Ta5N6 in P63/mcm, Fe on N's site / DFT-r2SCAN / Bader charge of Fe 0.47 e / magnetic moment of Fe 2.77 μB / relaxation volume 2.1 Å³ / shortest Fe-N distance 2.21 Å / shortest Fe-Ta distance 2.61 Å